Calculated properties

* cubic Sc₃HfAs₄ (Pm3̄m): r²SCAN r2SCAN electron-phonon resistivity at 300 K in the lowest-resistivity direction 18.89 μΩ·cm, ratio of the largest to the smallest principal resistivity calculated with r2SCAN 1.00, phonon-limited resistivity at 77 K from the Ziman formula (r2SCAN) 2.56 μΩ·cm, phonon-limited temperature coefficient of resistivity α (r2SCAN, 300 K) 0.373 % per K, electron mean free time in the Drude model at 300 K 16.0 fs, intraband plasma energy at the r2SCAN level 4.02 eV